Computed values

crystal	space group	theory	result
CuGa5Te8	P-42m	Boltzmann equation in r²SCAN	r2SCAN BTE coherent share of κ_lat at room temperature 1.84 %; highest-to-lowest directional ratio of lattice thermal conductivity κl at room temperature obtained by solving the BTE with r2SCAN force constants 1.25; 300 K lattice thermal conductivity (LTC) in the lowest-κ direction from r2SCAN Boltzmann transport calculations 4.03 W/m·K; mean relative phonon linewidth at room temperature (BTE, r2SCAN) 1.30 %; average κL (r2SCAN, 300 K) 4.71 W/m·K
Sr3(BO3)As	P63/mmc	Boltzmann equation in r²SCAN+rVV10	r2SCAN BTE coherent share of κ_lat at room temperature 4.47 %; highest-to-lowest directional ratio of lattice thermal conductivity κl at room temperature obtained by solving the BTE with r2SCAN force constants 1.15; 300 K lattice thermal conductivity (LTC) in the lowest-κ direction from r2SCAN Boltzmann transport calculations 2.91 W/m·K; mean relative phonon linewidth at room temperature (BTE, r2SCAN) 1.82 %; Tr(κL)/3 at room temperature from DFT (r2SCAN) and the Boltzmann transport equation 3.20 W/m·K